Computed values

crystal & symmetry & system & theory & remark & result \\
\hline
Sc4SiTe3 & I4/mmm & I at the Te position (site 1 of 2), 1 in every 15 substituted & MS1 & - & density of states within about 0.4 eV of the Fermi level 0.461 states/eV per atom \\
NbMoSe4 (niobium molybdenum selenide) & C2/m & isolated sheet, 2-layer stack & HSE06+D3(BJ) & - & work function 5.73 eV \\
Sr2Pt3AgSn4 intermetallic & P-4m2 & - & r2SCAN meta-GGA & - & lattice constant a 4.684 Å; lattice constant c 10.74 Å \\
Co2Pt & I4/mmm & (110) surface, 5.6 Å film & BEEF-vdW & - & magnetic moment 1.36 μB per atom \\
CaLa4Zn5 intermetallic & P4/mmm & (101) surface, film thickness 10.8 Å & HSE06 hybrid DFT & doubtful: it includes the strain energy of another functional's geometry & surface energy 1.00 J/m² \\
YMn2B2 (yttrium manganese boride) & I4/mmm & (100) surface, film thickness 6.9 Å & HSE06 hybrid DFT & doubtful & work function 3.71 eV \\
AlB2-type ScB2 & - & Zn at the Sc position, 1 in every 8 substituted & r2SCAN meta-GGA & - & substitution energy 3.65 eV \\
Cr3W4CN6 & P3m1 & vanadium at the W position (site 3 of 4), 25% V-doped & PBEsol+DMFT & - & largest lasting moment of a d shell in the paramagnet 1.665 μB; largest instantaneous moment of a d shell 2.513 μB \\